Simulation summary

* monoclinic Ti<sub>3</sub>GeO<sub>8</sub> (P2/m): MACE-MPA-0 (machine-learned potential) Voigt–Reuss–Hill shear modulus 104.5 GPa, VRH Young's modulus 265.7 GPa, VRH Poisson's ratio 0.272, v<sub>L</sub> (polycrystal) 8.548 km s⁻¹, polycrystalline transverse sound velocity 4.785 km s⁻¹, Θ<sub>D</sub> (elastic) 725.5 K
* triclinic BAlSbAs (P1): PET-MAD-S 1.6 (machine-learned potential) Voigt–Reuss–Hill shear modulus 50.39 GPa, VRH Young's modulus 123.5 GPa, maximum zone-centre phonon frequency ω<sub>max</sub> of the modelled cell 580.7 cm^-1, energy relative to the Pm ordering with 50% unlike pairs -48.30 meV/atom